First-principles data

r²SCAN+rVV10 gives monoclinic Ag3IrCl7 (Cm) a field gradient Vzz (Ir) of -13.7 ×10²¹ V/m², a field gradient's asymmetry (Ir) of 0.75, a quadrupole coupling size (Ir) of 271 MHz and a highest NQR line (Ir) of 148 MHz.
r²SCAN gives Na2Hg2IrO6 (C2/m) a quadrupole coupling size (Hg) of 598 MHz, a highest NQR line (Hg) of 300 MHz, a field gradient Vzz (Ir) of -47.8 ×10²¹ V/m², a field gradient's asymmetry (Ir) of 0.10, a quadrupole coupling size (Ir) of 942 MHz and a highest NQR line (Ir) of 472 MHz.
DD-RSH-CAM gives a W substitutional on Ta in TlTaS$_{3}$ (Pnma) a transition level above valence band (+1/0) of 0.61 eV, a transition level below conduction band (+1/0) of 0.55 eV, a transition level above valence band (0/-1) of 1.03 eV and a transition level below conduction band (0/-1) of 0.12 eV.
r²SCAN gives the 193Ir Mössbauer spectrum of Sc2IrAgGa4 (Amm2) a quadrupole splitting (Ir) of 1.85 mm/s, a field gradient Vzz (Ir) of 12.0 ×10²¹ V/m² and a field gradient's asymmetry (Ir) of 0.09.
r²SCAN predicts that KBePO$_{4}$ (Pna2$_{1}$) (at 300 K) has a four phonon percent of heat carrying phonons scattering of 16 and a tunnelling percent of conductivity of 26.
r²SCAN predicts that PdAu2Ga6 (Immm) has a field gradient Vzz (Au) of 1.04 ×10²¹ V/m², a field gradient's asymmetry (Au) of 0.75, a quadrupole coupling size (Au) of 13.7 MHz and a highest NQR line (Au) of 7.45 MHz.
HSE06+SOC gives InS (P6$_{3}$/mmc) a undoped Seebeck coefficient (c, 900 K) of 5 μV/K.
r²SCAN predicts that Ag$_{2}$IrF$_{6}$ (P4$_{2}$/mnm) has a sizes of spin moments (with spin-orbit coupling, Ir) of 0.08 μB.
HSE gives a random solid solution of Cu$_{2}$GeSe$_{0.733}$S$_{2.267}$ (Imm2) a gaps to the conduction edge at other points (near k = (0, 1, 0.27)) of 0.52 eV.
r²SCAN gives Mg$_{4}$P$_{6}$N$_{12}$Se (I-43m) (at 300 K) a median speed (heat carriers) of 4.4 km/s.
G₀W₀@r²SCAN gives Ag2MoI4O14 (C2/c) (on the r2SCAN structure) a calculated least direct gap of 4.13 eV.
r²SCAN predicts that ScRuIr$_{2}$B (P4/mmm) has a field gradient's asymmetry (Ir) of 0.76, a quadrupole coupling size (Ir) of 311 MHz, a highest NQR line (Ir) of 170 MHz, a field gradient Vzz (B) of 0.09 ×10²¹ V/m² and a quadrupole coupling size (B) of 0.087 MHz.